First-principles data

ωB97X-D3(BJ) run on gaseous Mo(NtBu)2Br2⁻, doublet, anion of: dibromobis(tert-butylimido)molybdenum finished: highest Hirshfeld spin population on one tert-butylimido ligand = 0.01, Hirshfeld ρ_s per Br atom = 0.08